{"compound": "monoclinic hafnium dioxide", "system": "zirconium at the hafnium position paired with the copper interstitial, charge +2, spin 1/2, about C1 symmetry, nucleus: Zr with 7 O at 2.04 to 2.26 Å, part of the defect, 3.8 Å from the atom with the most spin", "method": "PBEsol on HSE06 geometries", "net spin on the atom (in its Voronoi cell) [electrons]": 0.003}
{"compound": "cubic boron nitride", "system": "silicon at the boron position paired with the boron vacancy, charge 0, spin 1, about Cs symmetry, nucleus: Si with 4 N at 1.62 to 1.72 Å, part of the defect, 4.0 Å from the atom with the most spin", "method": "HSE06", "net spin on the atom (in its Voronoi cell) [electrons]": 0.003, "net p spin on the atom (in its PAW sphere) [electrons]": 0.001, "net d spin on the atom (in its PAW sphere) [electrons]": 0.002}
{"compound": "baddeleyite (zirconium oxide)", "system": "nitrogen at the oxygen position paired with titanium at the zirconium position, charge +2, spin 1/2, on the O site with 3 Zr at a mean 2.09 Å, about C1 symmetry, nucleus: Zr with 6 O at 2.05 to 2.27 Å and 1 N at 2.37 Å, 2.37 Å from the atom with the most spin", "method": "DD-PBE0 on HSE06 geometries", "net spin on the atom (in its Voronoi cell) [electrons]": -0.004}
{"compound": "zinc-blende GaP", "space_group": "F-43m", "system": "Si on Ga's site next to a vacancy of Ga, charge 0, spin 1, about Cs symmetry, nucleus: Ga with 4 P at 2.35 to 2.38 Å, 2.35 Å from the atom with the most spin, mean of 2 alike", "method": "HSE06", "net spin on the atom (in its Voronoi cell) [electrons]": 0.011, "net s spin on the atom (in its PAW sphere) [electrons]": -0.003, "net d spin on the atom (in its PAW sphere) [electrons]": 0.010}
{"compound": "4H-carborundum", "space_group": "P6₃mc, No. 186", "system": "magnesium at the silicon position paired with magnesium at the silicon position, 4H polytype, charge 0, spin 2, on the hexagonal site of Si and the quasi-cubic site of Si, about C1 symmetry, nucleus: Si with 4 C at 1.84 to 1.88 Å, 3.89 Å from the atom with the most spin", "method": "HSE06", "remark": "a state with opposed spins is lower; the ground state is unsure", "net spin on the atom (in its Voronoi cell) [electrons]": 0.007, "net s spin on the atom (in its PAW sphere) [electrons]": -0.006, "net p spin on the atom (in its PAW sphere) [electrons]": -0.009, "net d spin on the atom (in its PAW sphere) [electrons]": 0.018}
{"compound": "ordered Hf₀.₅Zr₀.₅O₂", "space_group": "Pc, No. 7", "system": "tungsten at the hafnium position paired with yttrium at the hafnium position, polar orthorhombic phase, Hf and Zr in alternate (001) planes, charge -1, spin 1, about C1 symmetry, nucleus: Hf with 7 O at 2.05 to 2.25 Å, 3.53 Å from the atom with the most spin", "method": "r2SCAN on HSE06 geometries", "net spin on the atom (in its Voronoi cell) [electrons]": 0.003}
{"compound": "rutile (titanium(IV) oxide)", "system": "vanadium at the titanium position, charge -1, spin 1, about D2h symmetry, nucleus: V with 6 O at 2.00 to 2.01 Å, part of the defect and with the most spin", "method": "PBEsol on HSE06 geometries", "net spin on the atom (in its Voronoi cell) [electrons]": 1.557}
{"compound": "hexagonal lanthanum(III) oxide", "space_group": "P-3m1, No. 164", "system": "vanadium at the lanthanum position, charge +1, spin 1/2, about Cs symmetry, nucleus: V with 4 O at 1.77 to 1.86 Å, part of the defect and with the most spin", "method": "HSE06", "net spin on the atom (in its Voronoi cell) [electrons]": 0.945, "net s spin on the atom (in its PAW sphere) [electrons]": 0.006, "net p spin on the atom (in its PAW sphere) [electrons]": 0.004, "net d spin on the atom (in its PAW sphere) [electrons]": 0.928}
{"compound": "elemental silicon (Si)", "system": "gold at a substitutional site paired with the lithium interstitial, charge -1, spin 1/2, about C1 symmetry, nucleus: Si with 3 Si at 2.34 to 2.37 Å, 1 Au at 2.44 Å and 1 Li at 2.71 Å, with the most spin", "method": "DD-PBE0 on HSE06 geometries", "net spin on the atom (in its Voronoi cell) [electrons]": 0.226}
{"compound": "gallium mononitride (GaN)", "system": "iron at the gallium position paired with scandium at the gallium position, charge 0, spin 5/2, about C1 symmetry, nucleus: Fe with 4 N at 1.94 to 1.97 Å, part of the defect and with the most spin", "method": "HSE06", "net spin on the atom (in its Voronoi cell) [electrons]": 4.119, "net s spin on the atom (in its PAW sphere) [electrons]": 0.017, "net p spin on the atom (in its PAW sphere) [electrons]": 0.091, "net d spin on the atom (in its PAW sphere) [electrons]": 3.920}
{"compound": "cubic yttrium(III) oxide", "space_group": "Ia-3, No. 206", "system": "nitrogen at the oxygen position paired with the oxygen vacancy, charge +2, spin 1/2, about C1 symmetry, nucleus: Y with 5 O at 2.22 to 2.34 Å and 1 N at 2.39 Å, 2.39 Å from the atom with the most spin", "method": "DD-PBE0 on HSE06 geometries", "net spin on the atom (in its Voronoi cell) [electrons]": -0.002}
{"compound": "sapphire (aluminium oxide)", "system": "carbon at the oxygen position paired with silicon at the aluminum position, charge +1, spin 1, about C1 symmetry, nucleus: Si with 5 O at 1.78 to 1.92 Å and 1 C at 1.83 Å, part of the defect, 1.83 Å from the atom with the most spin", "method": "r2SCAN on HSE06 geometries", "net spin on the atom (in its Voronoi cell) [electrons]": 0.000}
{"compound": "germanium (Ge)", "system": "tungsten at a substitutional site, at the measured lattice, charge -1, spin 1/2, about D2d symmetry, nucleus: Ge with 4 Ge at 2.45 Å, 6.17 Å from the atom with the most spin, mean of 4 alike", "method": "HSE06", "net spin on the atom (in its Voronoi cell) [electrons]": 0.004, "net p spin on the atom (in its PAW sphere) [electrons]": 0.002}
{"compound": "cubic diamond (carbon)", "system": "sodium at a substitutional site, charge -1, spin 1, about C2v symmetry, nucleus: C with 3 C at 1.47 Å and 1 Na at 1.93 Å, 3.09 Å from the atom with the most spin, mean of 2 alike", "method": "r2SCAN on HSE06 geometries", "net spin on the atom (in its Voronoi cell) [electrons]": 0.122}
{"compound": "aluminium nitride (AlN)", "system": "zirconium at the aluminum position paired with the hydrogen interstitial, charge +1, spin 1/2, about Cs symmetry, nucleus: Al with 4 N at 1.88 to 1.90 Å, 3.92 Å from the atom with the most spin, mean of 2 alike", "method": "PBEsol on HSE06 geometries", "remark": "this charge is never the stable one", "net spin on the atom (in its Voronoi cell) [electrons]": 0.014}
{"compound": "rutile SnO2", "space_group": "P42/mnm", "system": "Sb on Sn's site next to a vacancy of Sn, charge -2, spin 1/2, about C1 symmetry, nucleus: Sn with 6 O at 2.02 to 2.08 Å, 2.06 Å from the atom with the most spin", "method": "PBEsol on HSE06 geometries", "remark": "not fully relaxed", "net spin on the atom (in its Voronoi cell) [electrons]": -0.006}
{"compound": "beta-trisilicon tetranitride", "system": "rhodium at the silicon position, charge 0, spin 1/2, about Cs symmetry, nucleus: Si with 4 N at 1.71 to 1.75 Å, 2.96 Å from the atom with the most spin, mean of 2 alike", "method": "PBEsol on HSE06 geometries", "net spin on the atom (in its Voronoi cell) [electrons]": 0.004}
{"compound": "zinc-blende InP", "space_group": "F-43m", "system": "In on P's site, charge -1, spin 1/2, about Cs symmetry, nucleus: P with 4 In at 2.56 to 2.57 Å, 4.26 Å from the atom with the most spin, mean of 2 alike", "method": "HSE06", "net spin on the atom (in its Voronoi cell) [electrons]": 0.061, "net s spin on the atom (in its PAW sphere) [electrons]": 0.004, "net p spin on the atom (in its PAW sphere) [electrons]": 0.030, "net d spin on the atom (in its PAW sphere) [electrons]": 0.001}
{"compound": "zinc-blende SiGe", "space_group": "F-43m", "system": "Ni on Si's site, an ordered alloy, charge -1, spin 1/2, about Cs symmetry, nucleus: Si with 4 Ge at 2.40 to 2.43 Å, 3.96 Å from the atom with the most spin, mean of 2 alike", "method": "DD-PBE0 on HSE06 geometries", "remark": "not the lowest state that a search found; not HSE06's ground state", "net spin on the atom (in its Voronoi cell) [electrons]": 0.001}
{"compound": "MgO", "space_group": "Fm-3m", "system": "Pd on Mg's site, charge 0, spin 1, about Oh symmetry, nucleus: Pd with 6 O at 2.20 Å, part of the defect and with the most spin", "method": "HSE06", "net spin on the atom (in its Voronoi cell) [electrons]": 1.364, "net s spin on the atom (in its PAW sphere) [electrons]": -0.003, "net p spin on the atom (in its PAW sphere) [electrons]": -0.006, "net d spin on the atom (in its PAW sphere) [electrons]": 1.373}